DFT results

zirconium dioxide (ZrO2), sheet / r²SCAN / in-plane ⟨Y2D⟩: 159.6 N/m
Se1 Te1 W1, sheet / Stillinger-Weber (force field) / in-plane ⟨Y2D⟩: 102.2 N/m
thorium nitride iodide (ThNI), sheet / MACE-MPA-0 (machine-learned potential) / in-plane ⟨Y2D⟩: 123.7 N/m
BiOBr, sheet / r²SCAN / in-plane ⟨Y2D⟩: 90.56 N/m
ordered InTe0.5Se0.5, sheet / r²SCAN / in-plane ⟨Y2D⟩: 48.72 N/m
YTeCl, sheet / GGA-PBEsol / in-plane ⟨Y2D⟩: 34.69 N/m
ordered AlTe0.5Se0.5, sheet / GGA-PBEsol / in-plane ⟨Y2D⟩: 62.38 N/m
F1 I1 Pb1, sheet / DFT-LDA / in-plane ⟨Y2D⟩: 49.93 N/m